Calculated properties

LaAg2 (Imma, #74), relaxed using the r2SCAN functional, a the shortest axis and c the longest
functional: r2SCAN + spin-orbit coupling
⟨vF⟩: 4.57 ×10⁵ m/s

Ca5Ge3 (I4/mcm, #140), relaxed using the r2SCAN functional
functional: r2SCAN meta-GGA
remark: the structure isn't fully relaxed; its Fermi surface is small, so slight doping could change this greatly
⟨vF⟩: 2.35 ×10⁵ m/s